Computed values

We ran DD-PBE0 on HSE06 geometries on the Ta-Sc pair (TaZr–ScZr) in monoclinic ZrO2 (charge +1, spin 1/2, about C1 symmetry, nucleus: O with 3 Zr at 2.05 to 2.20 Å, 2.71 Å from the atom with the most spin) and found that its isotropic hyperfine parameter a for ¹⁷O is -9.99 MHz, its ¹⁷O dipolar hyperfine coupling T (A∥ = a_iso + 2T) is -10.2 MHz, its electric quadrupole interaction constant eQV_zz/h of O-17 is -1.56 MHz and its net spin within the atom's Voronoi cell is 0.059 electrons. When the Zr-Si pair (ZrHf–SiHf) in ferroelectric orthorhombic HfO2 (charge +1, spin 1/2, about C1 symmetry, nucleus: O with 1 Zr at 2.00 Å and 2 Hf at 2.13 to 2.22 Å, 2.84 Å from the atom with the most spin) is calculated with PBEsol on HSE06 geometries (remark: the electron may be partly the host's own), the isotropic hyperfine parameter a for ¹⁷O is -3.52 MHz, the ¹⁷O dipolar hyperfine coupling T (A∥ = a_iso + 2T) is -5.98 MHz, the electric quadrupole interaction constant eQV_zz/h of O-17 is 1.52 MHz and the net spin within the atom's Voronoi cell is 0.037 electrons. When Pd incorporated on the Ti sublattice (PdTi) in rutile (TiO2) (charge +1, spin 1/2, about C1 symmetry, nucleus: O with 3 Ti at 1.92 to 2.05 Å, 2.76 Å from the atom with the most spin, mean of 2 alike) is calculated with DD-PBE0 on HSE06 geometries (remark: a lower, rearranged state exists), the isotropic hyperfine parameter a for ¹⁷O is -2.49 MHz, the ¹⁷O dipolar hyperfine coupling T (A∥ = a_iso + 2T) is -4.38 MHz, the electric quadrupole interaction constant eQV_zz/h of O-17 is 1.33 MHz and the net spin within the atom's Voronoi cell is 0.024 electrons. We ran HSE06 on La on Zr's site next to a vacancy of O in HfZrO4 (space group Pc) (polar orthorhombic phase, Hf and Zr in alternate (001) planes, charge 0, spin 1/2, on the O site with 1 Hf and 2 Zr at a mean 2.11 Å, about C1 symmetry, nucleus: O with 2 Zr at 2.11 to 2.34 Å and 2 Hf at 2.16 to 2.20 Å, 2.2 Å from the atom with the most spin) and found that its isotropic hyperfine parameter a for ¹⁷O is -14.6 MHz, its ¹⁷O dipolar hyperfine coupling T (A∥ = a_iso + 2T) is -5.27 MHz, its electric quadrupole interaction constant eQV_zz/h of O-17 is -0.82 MHz, its ηQ is 0.88, its net spin within the atom's Voronoi cell is 0.082 electrons and its s-orbital spin population in the atom's PAW sphere is 0.002 electrons. When C on Al's site next to Zn on Al's site in alpha-Al2O3 (space group R-3c) (charge +1, spin 1/2, about C1 symmetry, nucleus: O with 4 Al at 1.84 to 1.98 Å, 2.63 Å from the atom with the most spin) is calculated with HSE06, the isotropic hyperfine parameter a for ¹⁷O is -1.86 MHz, the ¹⁷O dipolar hyperfine coupling T (A∥ = a_iso + 2T) is -3.84 MHz, the electric quadrupole interaction constant eQV_zz/h of O-17 is 2.25 MHz, the ηQ is 0.40, the net spin within the atom's Voronoi cell is 0.019 electrons and the integrated p spin density inside the atomic PAW sphere is 0.017 electrons. We ran HSE06 on the O-Ge pair (O_i–Ge_Ga) in beta-Ga2O3 (charge 0, spin 1/2, on the Ga site with 4 O at a mean 1.84 Å, about C1 symmetry, nucleus: O with 3 Ga at 1.86 to 1.95 Å and 1 O at 2.00 Å, 2.0 Å from the atom with the most spin) (remark: this charge is never the stable one) and found that its isotropic hyperfine parameter a for ¹⁷O is -84.5 MHz, its ¹⁷O dipolar hyperfine coupling T (A∥ = a_iso + 2T) is -56.1 MHz, its electric quadrupole interaction constant eQV_zz/h of O-17 is -1.15 MHz, its ηQ is 0.43, its net spin within the atom's Voronoi cell is 0.326 electrons and its s-orbital spin population in the atom's PAW sphere is 0.012 electrons. We ran r²SCAN on HSE06 geometries on the Hf-C pair (HfSi–CSi) in quartz (SiO2) (space group P3221) (charge +1, spin 1/2, about C1 symmetry, nucleus: O with 1 Si at 1.68 Å, with the most spin) (remark: in a test radical the isotropic part was over 25% off the all-electron value) and found that its isotropic hyperfine parameter a for ¹⁷O is -96.4 MHz and its ¹⁷O dipolar hyperfine coupling T (A∥ = a_iso + 2T) is -130 MHz. When Ru incorporated on the Ge sublattice (RuGe) in argutite (GeO2) (charge 0, spin 1, about D2h symmetry, nucleus: O with 2 Ge at 1.88 Å and 1 Ru at 1.95 Å, 1.95 Å from the atom with the most spin, mean of 2 alike) is calculated with DD-PBE0 on HSE06 geometries, the isotropic hyperfine parameter a for ¹⁷O is 0.31 MHz, the ¹⁷O dipolar hyperfine coupling T (A∥ = a_iso + 2T) is -4.76 MHz, the electric quadrupole interaction constant eQV_zz/h of O-17 is 7.27 MHz and the net spin within the atom's Voronoi cell is 0.080 electrons. When F on O's site next to N on O's site in cubic Y2O3 (space group Ia-3) (charge -1, spin 1/2, about C1 symmetry, nucleus: O with 4 Y at 2.21 to 2.29 Å, 2.25 Å from the atom with the most spin) is calculated with HSE06 (remark: this charge is never the stable one), the isotropic hyperfine parameter a for ¹⁷O is -14.4 MHz, the ¹⁷O dipolar hyperfine coupling T (A∥ = a_iso + 2T) is -3.64 MHz, the net spin within the atom's Voronoi cell is 0.068 electrons, the s-orbital spin population in the atom's PAW sphere is 0.002 electrons and the integrated p spin density inside the atomic PAW sphere is 0.014 electrons.